We ran r²SCAN on hexagonal TiSnSe<sub>2</sub> (space group P-6m2) and found that its formation energy per atom is -0.9 eV atom⁻¹.
We ran r²SCAN on orthorhombic MgAgZnGa<sub>2</sub> (space group Cmcm) and found that its ε<sub>2</sub> at 0.5 eV excluding the intraband (Drude) term is 156, its ε<sub>2</sub> at 0.75 eV excluding the intraband (Drude) term is 89, its ε<sub>2</sub> at 1 eV excluding the intraband (Drude) term is 80, its ε<sub>2</sub> at 1.25 eV excluding the intraband (Drude) term is 48, its ε<sub>2</sub> at 1.5 eV excluding the intraband (Drude) term is 32 and its ε<sub>2</sub> at 2 eV excluding the intraband (Drude) term is 22.